First-principles data

HSE06 run on TiNbSi4 (space group C2/m), (001) surface, 14.3 Å film finished: average DOS within approximately ±0.2 eV of the Fermi level = 0.364 states/eV per atom
MACE-MPA-0+D3(BJ) (machine-learned potential) run on Al₂InGa₅As₇Sb (space group No. 6) finished: VRH shear modulus G = 29.37 GPa, E_Hill = 76.99 GPa, Γ-point frequency of the computational cell's topmost phonon branch = 356.6 cm⁻¹, alloy formation enthalpy from the Pm parent compounds In₃Ga₅As₇Sb and Al₃Ga₅As₇Sb = 4.223 meV per atom, Poisson's ratio νH in the Hill approximation = 0.311, Vickers hardness HV from an empirical formula = 4.435 GPa
HSE06 run on MnCoGe (space group No. 194), Ru-for-Co substitution (Ru_Co), 1 in 12 finished: average DOS within approximately ±0.4 eV of the Fermi level = 0.277 states/eV per atom, spin polarisation in the vicinity of the Fermi level = 0.23 %, net magnetic moment of the simulation cell (spin only) = 53.52 μB, maximum atom-resolved spin moment = 3.785 μB
HSE06 run on RaSr2S3 (space group P-3m1), neutral Sr-on-Ra antisite, 24-atom cell, from the pure elements (remark: doubtful: it includes the strain energy of another functional's geometry) finished: E_form = -0.29 eV
r²SCAN run on CaMg₂Cu₂ (space group No. 139) finished: average DOS within approximately ±0.4 eV of the Fermi level = 0.440 states/eV per atom
PBEsol run on YO2 (space group C2/m) finished: E_form = -3.06 eV/atom
HSE03 run on BeZn3S2Se2 (space group R3m), (11-20) surface, 5.7 Å film finished: theoretical minimum direct energy gap = 3.137 eV
optB88-vdW run on Mg₃AgCu₂ (space group No. 123), neutral C interstitial defect (Cᵢ), 24-atom cell finished: average DOS within approximately ±0.4 eV of the Fermi level = 0.296 states/eV per atom
PBEsol run on FeAlO₄ (space group No. 109), (1 0 0) slab, 9.3 Å film (remark: not the ground state) finished: average nearest-neighbour interatomic distance = 1.796 Å, vertical distance between the film's topmost and bottommost nuclei = 8.634 Å, min. internuclear distance = 1.695 Å
PBEsol run on ordered SrMg₀.₈Zn₀.₂ (space group No. 123), (1 0 1) slab, 8.0 Å film (remark: doubtful) finished: average DOS within approximately ±0.2 eV of the Fermi level = 1.262 states/eV per atom
HSE06 run on Hf₂MoPtSi₂ (space group No. 26), Ga-for-Si substitution (Ga_Si) (site 1 of 2), 1 in 8 finished: energy of substitution = 0.77 eV
rVV10 run on HfTi₂Se₆ (space group No. 162), sheet, 1 layer finished: cleavage energy = 0.42 J m-2